DFT results

| compound | symmetry | system | theory | remark | substitutional energy [eV] |
|---|---|---|---|---|---|
| zinc metagermanate ilmenite | - | Sc dopant on a Zn site, on 1 of 8 sublattice sites | PBEsol | - | -3.44 |
| cubic RhNb15 | Pm-3m | Ta dopant on a Nb site (site 4 of 4), on 1 of 30 sublattice sites | BEEF-vdW | doubtful: it includes the strain energy of another functional's geometry | -0.01 |
| tetragonal RhTi2 | I4/mmm | Cu dopant on a Ti site, on 1 of 18 sublattice sites | r2SCAN | - | 1.55 |
| B11 TiAg | P4/nmm | Mg substituting for Ti, 1 in 16 | r2SCAN | doubtful | 0.73 |